## H2 on C2H5-precovered Ru(0001) (3.9 C2H5/nm²), 1.02 nm² cell
optB88-vdW//rev-vdW-DF2 results
remark: the same calculation in rev-vdW-DF2 missed its lab check on clean surfaces; an adsorbed state may be short-lived
ΔE_ads (negative for stable adsorption): -0.40 eV

## monoclinic HfO2 (P21/c), interstitial Fe, charge +2, spin 2, about Ci symmetry, nucleus: Hf with 7 O at 2.04 to 2.22 Å, 2.99 Å from the atom with the most spin, mean of 2 alike
DFT-HSE06 results
remark: hardly checked against measurements for such a metal; the isotropic part lacks core polarization
¹⁷⁷Hf A-tensor eigenvalue of smallest magnitude: 0.64 MHz
¹⁷⁷Hf HFC principal value A_ii (second largest in magnitude): 0.76 MHz
principal component of A(¹⁷⁷Hf) with the largest absolute value: 0.92 MHz

## Y–Ge co-doped polar o-phase Hf0.5Zr0.5O2 (Pca2_1) with Y on 6.25% and Ge on 3.12% of cation sites, compensated by vacancies on 1.56% of O sites, stress-free, one quasi-random Zr15Hf14Y2GeO63 cell
DFT-HSE06 results
remark: not checked against measurements
calculated band gap E_g (counting any defect levels): 5.22 eV

## BN adsorbate on Al-terminated γ-TiAl (110)
optB88-vdW//rev-vdW-DF2 results
remark: the same calculation in rev-vdW-DF2 missed its lab check
formation energy referenced to gas-phase BH3, NH3 and H2: -1.51 eV

## amorphous indium gallium zinc oxide with an atomic ratio of In:Ga:Zn = 4:1:1, O atom (neighbours Zn at 1.97 Å (which has 4 O), Zn at 2.06 Å (4 O), In at 2.13 Å (6 O), In at 2.14 Å (6 O)), defect-free, quenched sample 3, 1 eV broadening, energy scale calibrated to ZnO's measured peak
LAK with a full core hole on r2SCAN geometries results
remark: such values missed their lab check; a learned potential made the glass
O K-edge onset energy (σ = 0.25 Mb): 531.80 eV
normalized first moment of the O K-edge XAS spectrum over 528–548 eV: 538.57 eV
position of the 1st of 4 absorption peaks at the O K edge: 533.7 eV
E_peak (O K-edge XAS, 2nd of 4 peaks): 536.9 eV
position of the 3rd of 4 oxygen K-edge X-ray absorption peaks: 539.2 eV
energy position of peak 4 of 4 in the O K-edge X-ray absorption near-edge structure: 546.1 eV

## single Mo atom on unsupported pristine single-layer graphene at 2% equibiaxial tensile strain
r2SCAN+rVV10 results
remark: not checked against measurements; assumes that the spin changes freely
cross-layer diffusion barrier starting at the landing site: 6.43 eV

## amorphous InGaZnO4, O atom (bonded to 1 In, 1 Ga and 1 Zn; 3.19 Å from the defect) at interstitial H (charge -1; as a hydroxyl; nearest metals Ga at 2.4 Å, Zn at 2.7 Å, In at 2.7 Å, Ga at 2.9 Å and Ga at 3.0 Å)
LAK on r2SCAN geometries results
remark: such values missed their lab check; a learned potential made the glass; metals trap two of the electrons, and in HSE06 such forms are almost never as stable as charge +1; includes a lasting rearrangement of the glass; the sign means little, as η is near 1
NQCC C_Q for ¹⁷O: 4.19 MHz

## the aqueous cleavage of the Ga-N bond of GaCl2(H2O)-NH2 (a cluster model of GaN) by water, 3 further explicit waters, in pure water, hydrolysis
ωB97M-V/SMD//B3LYP-D4 results
remark: this method missed its lab check; includes the metal's uptake of water; the metal may hold too few waters
G(reactant complex) − G(separated reactants) at 25 °C: 16.3 kJ mol⁻¹
G(TS) − ΣG(isolated reactants) for Ga–N bond cleavage at 25 °C: 49.3 kJ mol⁻¹
ΔG of the product complex vs. separated reactants (25 °C): 4.9 kJ mol⁻¹

## wurtzite gallium(III) nitride (No. 186), Ga vacancy defect complexed with substitutional Mg on the Ga site, charge -1, spin 3/2, about C1 symmetry, nucleus: Ga with 4 N at 1.93 to 1.95 Å, 5.15 Å from the atom with the most spin
DFT-HSE06 results
spin density integrated over the atom's Voronoi cell: -0.003 electrons
s-orbital spin population in the atom's PAW sphere: -0.006 electrons
site-projected net spin of p character (PAW sphere): -0.011 electrons
atomic d spin population ρ_d (PAW sphere): 0.010 electrons

## aqueous conversion of C4H5O6⁻ (singlet, protonated at alcohol O ×2 and carboxyl O) to C4H5O6⁻ (singlet, closed by a hydrogen bond from an acidic OH to another of its oxygens, protonated at alcohol O ×2 and carboxyl O), ligand, in any protonation state: L-tartrate
ωB97M-V/SMD//B3LYP-D4 with no outer waters results
remark: not checked against measurements
ΔG° at 25 °C: -9.7 kJ mol⁻¹

## amorphous Ga2O3, O vacancy (charge +1; the missing O was bonded to 3 Ga; nearest metals Ga at 1.9 Å, Ga at 2.2 Å, Ga at 2.3 Å, Ga at 3.3 Å and Ga at 3.4 Å)
LAK on r2SCAN geometries results
remark: not checked against measurements; a learned potential made the glass; this form is never the stable one in HSE06
square root of the second central moment of the full EPR spectrum due to In, Ga and H hyperfine interactions: 128.0 mT
residual In, Ga and H hyperfine-induced ESR width without the dominant nucleus (SD of the full spectrum about its centre): 2.7 mT
PR_spin (fraction of cell, ≈180 atoms): 0.022

## Cr + Bi system (two neutral atoms in free space), lowest electronic state found, head-on collision, by centre-of-mass energy
scalar-relativistic MP2 results
remark: not checked against measurements
distance of closest approach at 300 eV: 0.903 angstrom
distance of closest approach at 1000 eV: 0.660 angstrom
distance of closest approach at 3000 eV: 0.4756 angstrom

## zircon-type hafnium orthosilicate, O vacancy defect complexed with an O vacancy defect, charge -1, spin 1/2, about C1 symmetry, nucleus: Si with 3 O at 1.69 to 1.70 Å, 3.02 Å from the atom with the most spin
DD-PBE0 on HSE06 geometries results
remark: this charge is never the stable one; the isotropic part lacks core polarization
²⁹Si isotropic hyperfine coupling constant: 80.1 MHz
axial component b of the ²⁹Si hyperfine tensor (A∥ = a + 2b): -5.79 MHz

## bare TiN(100) surface, reaction BuCHCH2 → C6H11* + H* (by C-H scission, on the surface's metal atoms; BuCHCH2 = 1-hexene), 1.16 nm² cell
r2SCAN+rVV10 results
remark: this method missed its lab check on barriers
transition-state energy referenced to the reactants at infinite separation: 0.47 eV

## an extra O atom in amorphous Mo2C, in one cell, at the highest saddle of the easiest endless path, with nearby atoms Mo 2.01, Mo 2.09, Mo 2.11, Mo 2.25, C 2.29, Mo 2.48 Å away, without zero-point energy
PBEsol on rescaled r2SCAN geometries results
remark: not checked against measurements; for H in metallic glasses such barriers are mostly above the measured ones; a learned potential made the glass
permeability activation energy E_Φ per atom referenced to ³O2(g): -0.44 eV
diffusion activation energy: 2.19 eV

## reaction of [Cd(H2O)7]²⁺ with C5H7O2⁻ in water to give [Cd(C5H7O2)(H2O)5]⁺ and 2 H2O, ligand, in any protonation state: acetylacetonate
ωB97M-V/SMD//B3LYP-D4 with no outer waters results
remark: this method missed its lab check; the method's mean absolute error on like measurements is 8.1 log units
log stability constant (log₁₀ K) at 25 °C: 9.2
ΔG° of reaction at 25 °C: -52.8 kJ mol⁻¹

## amorphous indium gallium zinc oxide with an atomic ratio of In:Ga:Zn = 2:3:1, O atom (bonded to 2 In, 1 Ga and 1 Zn; 3.88 Å from the defect) at interstitial H (charge -1; as a hydroxyl; nearest metals Ga at 2.5 Å, Ga at 2.7 Å, In at 2.8 Å, In at 3.0 Å and Ga at 3.2 Å)
DFT-r2SCAN results
remark: such values missed their lab check; a learned potential made the glass; it may ionize in a larger cell; metals trap two of the electrons, and in HSE06 such forms are almost never as stable as charge +1
NQCC C_Q for ¹⁷O: -3.12 MHz
EFG asymmetry parameter η: 0.66

## Al–amidinate cleavage in adsorbed [MeC(NMe)2]AlI yielding surface-bound AlI and MeC(NMe)2 fragments on Al/Rh-terminated RhAl(110), Me-amd: N,N'-dimethylacetamidinate
r2SCAN+rVV10//rev-vdW-DF2 results
remark: this method puts whole depositions too far uphill; a pose with a barely broken bond is lower
reaction energy with each species adsorbed separately: 0.57 eV

## the gas-phase reaction Mo(NtBu)2Et2 → Mo(NtBu)2HEt + C2H4
ωB97M(2)//PBE0-D3(BJ) results
remark: not checked against measurements
reaction enthalpy ΔH_r at T = 298 K: 107.0 kJ mol⁻¹

## gas-phase ion-pair formation e⁻ + Ti(NEt2) → Ti⁻ + NEt2⁺ (rearranged) + e⁻
B2GP-PLYP-D3(BJ)//ωB97X-D3(BJ) results
remark: not checked against measurements; a ground state's spin is unsure; an electronic state is unsure
thermodynamic threshold (T = 0 K): 7.91 eV

## β-Si3N4(0001) with NH2 and NH coverages of 6.0 and 6.0 nm⁻², band of the symmetric N-H stretch of weakly hydrogen-bonded NH2 bonded to Si (the lower in wavenumber of 2 such; 2 modes per cell) at the reacting site after the step N-H* + MoCl5 → N-MoCl4* + HCl, 1.5 nm² cell
DFT-PBEsol results
remark: not checked against measurements; the product may have lower forms
infrared intensity per cell for polarization perpendicular to the surface: 58 km/mol

## (Mg, Ti)-codoped w-AlN with Mg on 16.7% and Ti on 16.7% of cation sites, (0001) film at -2% biaxial strain, one quasi-random Al32Mg8Ti8N48 cell, single domain
DFT (LDA) results
remark: not checked against measurements
stiffness coefficient C11: 348 GPa
stiffness coefficient C12: 164 GPa
stiffness coefficient C13: 130 GPa
stiffness coefficient C33: 305 GPa
stiffness coefficient C44: 86 GPa

## silicon-I, substitutional Re atom, charge 0, spin 1/2, about D2d symmetry, nucleus: Si with 4 Si at 2.35 to 2.36 Å, 4.51 Å from the atom with the most spin, mean of 8 alike
r2SCAN on HSE06 geometries results
remark: a mean over unlike nuclei or directions
spin density integrated over the atom's Voronoi cell: 0.001 electrons

## orthorhombic YPdAl, r2SCAN structure, axes b < a < c
r2SCAN+SOC + Boltzmann transport with a constant relaxation time results
remark: the same calculation in r2SCAN missed its lab check on Hall coefficients for a constant mean free path; a component's sign depends on the scattering that is assumed
ordinary R_H (B ∥ a, B → 0, 295 K): 0.941 ×10⁻¹⁰ m³/C
ordinary R_H at 295 K (H ∥ b, low-field limit, negative if electron-like): -8.51 ×10⁻¹⁰ m³/C
weak-field ordinary Hall constant at 295 K for a c-axis field (positive if hole-like): 4.44 ×10⁻¹⁰ m³/C
directionally averaged low-field Hall coefficient R_0 at T = 295 K: -1.04 ×10⁻¹⁰ m³/C

## reaction Zn(iPr-amd)* → Zn* + iPr-amd* on Co(0001), iPr-amd: N,N'-diisopropylacetamidinate
RPBE//rev-vdW-DF2 results
E_a from the adsorbed reactant: 0.84 eV

## SiGe:Sn (F-43m, N_Sn = 7.3×10²⁰ cm⁻³, 3.12% of Si sites), ordered alloy, periodic array of neutral dopants, at the undoped r2SCAN lattice, no spin-orbit coupling
DFT-r2SCAN results
remark: not checked against measurements
position of the L conduction-band minimum relative to E_c before doping: 0.421 eV
doping-induced change in the conduction valley offset E_L − E_c: 0.018 eV

## ordered Hf0.5Zr0.5O2 (No. 7), substitutional Si on the Hf site complexed with substitutional Ga on the Hf site, polar orthorhombic phase, Hf and Zr in alternate (001) planes, charge -1, atom: Ga with 6 O at 1.93 to 2.07 Å, part of the defect
PBEsol ΔSCF on r2SCAN geometries results
remark: such values missed their lab check, which had only other elements
Ga 2p binding energy minus that of gallium substituting for hafnium in charge state -1: -0.02 eV

## gas-phase EI fragmentation pathway GeBrI3 + e⁻ → GeI3 + Br⁺ + 2e⁻
r2SCAN-D4//ωB97X-D3(BJ) results
remark: not checked against measurements
thermodynamic threshold (T = 0 K): 14.65 eV

## an adlayer of atomic C on Mo/Si-terminated tetragonal MoSi2(110), 1.25 nm² cell
optB88-vdW//rev-vdW-DF2 results
remark: not checked against measurements; the surface itself rearranges; may be far too high, as forms that rebuild the surface were set aside
mean energy of formation per adsorbate from CH4(g) and H2(g) at 8.8 per nm²: 2.19 eV

## single Cu atom on freestanding 1T-PtSe2 monolayer with two Se vacancies at nearest sites on opposite faces, where it lands, in a periodic sheet of 46 atoms
r2SCAN+rVV10 results
highest occupied eigenvalue aligned to the electrostatic vacuum potential on the atom's side: -5.11 eV
LUMO energy relative to the vacuum level on the atom's side: -4.68 eV

## a vacancy of Zr in free-standing monolayer 1T-ZrSe2
r2SCAN+rVV10 results
stable defect charge q (E_F = midgap): 0.00 e

## a-SiO2 with 4.1 surface OH sites per nm², etch step (*O)3Si(OH) + H2O(g) + H2O(g) → (*O)2Si(OH)2 + *OH + H2O(g) (H2O breaking the Si-O back bond, with a second H2O as the proton's relay), at the Si that starts bonded to O at 1.60, O at 1.63, O at 1.64 and O at 1.64 Å, whose 1.64 Å bond breaks, 1.45 nm² cell
rev-vdW-DF2//r2SCAN+rVV10 results
remark: r2SCAN+rVV10 missed its lab check on barriers; a higher saddle may lie on the way; one patch of a glass that a learned potential made; one site of one small amorphous model; the surface is metastable, as it has a lower form
E_act (adsorbed reactants → TS): 1.40 eV
ΔE‡ measured from the separated reactants: 0.06 eV
reverse barrier from the adsorbed products: 0.88 eV